Calculated properties

Compound, Symmetry, Case, Theory, Minimum optical phonon frequency ω_min at the Γ point (imaginary modes negative) [cm-1]
monoclinic C₆MoNb₂TaTi₂, C2, "(001) biaxial strain, ε = -1%", PET-MAD-S 1.6 (machine-learned potential), 92.56
tetragonal Cd₄HgSeTe₄, I4̄, "uniaxial ε_[110] = +2.4%, ε⊥ = 0", r2SCAN, 32.00